Calculated properties

With DFT-PBEsol, we obtain for Mo2IrAl9 [P312] a bulk modulus of 145 GPa. With rev-vdW-DF2, we obtain for GaBNAs [P-6m2] a bulk modulus of 69 GPa. With DFT-PBEsol, we obtain for YMn2O6 [P-31m] a bulk modulus of 174 GPa. Calculations on HfMoTiN3 [P-3m1] with DFT-PBEsol yield a bulk modulus of 306 GPa.